Calculated properties

θ-Al2O3 (C2/m, No. 12), W interstitial migration, charge state +2, unpaired electrons: 2 by r2SCAN meta-GGA → energy barrier for migration along [0 1 0] 1.10 eV, migration barrier ΔEm in all three dimensions (upper limit) 1.95 eV
zincblende CdTe (F-43m, No. 216), diffusion of the P_Te-V_Te complex, charge state +1 by r2SCAN meta-GGA → barrier to long-range migration in three dimensions 1.83 eV, energy at the top of the highest solute-atom jump 1.83 eV